Cs2KI3(11-20) surface (P-3m1, no. 164), 10.5 Å thick layer / GGA-PBEsol / ionization potential: 5.3 eV